Calculated properties

| Crystal | Symmetry | Theory | Result |
|---|---|---|---|
| Ba₂(C₂O₄)₂·7H₂O | C2/c, No. 15 | r2SCAN+rVV10 | mean Bader charge (Ba) 1.71 e; mean Bader charge (H) 0.62 e; mean Bader charge (C) 1.74 e; mean Bader charge (O) -1.28 e |
| K₂CaZn₂Se₄ | C2/m, No. 12 | r2SCAN+rVV10 | mean Bader charge (K) 0.82 e; mean Bader charge (Ca) 1.48 e; mean Bader charge (Zn) 0.76 e; mean Bader charge (Se) -1.16 e |